First-principles data

crystal & symmetry & system & functional & remark & ⟨d(C–C)⟩ over 2 C neighbors of the defect C [Å] \\
\hline
C & Fd-3m & Ge on C's site next to interstitial C, charge -2, Cs symmetry & HSE06 at r2SCAN's lattice & the defect has a further local mode, which wasn't calculated & 1.352 \\